{"compound": "gaseous PClBr2", "system": "name: dibromochlorophosphine", "method": "ωB97X-D3(BJ)", "P–Cl distance [angstrom]": 2.038, "phosphorus–bromine distance (centre to ligand) [angstrom]": 2.207, "θ(Br–P–Br) [°]": 100, "bond angle ∠(Br–P–Cl) [°]": 100}